First-principles data

We ran r2SCAN meta-GGA on ZrHfGe2Sb2 in P4mm and found that its formation enthalpy is -0.59 eV atom⁻¹.
When SnTiHf2C4 in P3m1 is calculated with HSE06 hybrid DFT, the calculated lowest direct bandgap is 1.876 eV and the reciprocal of the direction-averaged inverse hole effective mass is 0.479 m0.
When AlCd2NaSe3S in Cm is calculated with r2SCAN meta-GGA, the frequency of the lowest Γ-point optical mode (negative values denote imaginary frequencies) is 51.39 1/cm, the average high-frequency dielectric constant is 5.113 and the isotropically averaged refractive index n(λ → ∞) is 2.261.
When Al2SiSe in I-42d is calculated with DFT-LDA, the elastic constant C13 is 49.96 GPa, the elastic constant C33 is 98.97 GPa, the elastic constant C44 is 41.44 GPa, the polycrystalline Poisson's ratio ν (Hill average) is 0.288, the polycrystalline longitudinal sound velocity is 6.105 km/s and the vt (polycrystal) is 3.333 km/s.